{"formula": "bare, unpassivated (0001) surface of the α polymorph of Al2O3", "case": "surface Al atom (bonded to 3 O, and to F of the adsorbate; 0.3 Å above the adsorbate-free surface's top heavy atom) beside reacted CF3COOH (split into C2F3O2 (on Al) and H (on O)), coverage 0.73 per nm²", "xc": "HSE06 ΔSCF on r²SCAN+rVV10 geometries", "remark": "its lab check passed, but had no case like this; other products may be lower", "Al 2p3/2 core-level shift with respect to the substrate line [eV]": 0.48}